According to DFT (PBEsol), a cluster of 4 Pt atoms on a 1L h-BN sheet (lowest-energy isomer identified, without surface reaction) (remark: the same calculation in r2SCAN+rVV10 missed its lab check; a much lower form may have been missed) has an energy gain per atom on clustering of isolated adatoms (positive if clustering is favourable) of 1.69 eV, an energy cost of splitting off one atom as an isolated adatom of 2.59 eV, an E_f/atom, referenced to the bulk metal of 2.62 eV and a ΔE of fission into supported clusters of size 2 and 2 of 4.22 eV.